DFT results

Formula, Symmetry, Method, Remark, Average ε_∞, Static refractive index n(0) averaged over directions
ZrGeO4 (zirconium orthogermanate), Cmmm, GGA-PBE, doubtful, 4.968, 2.229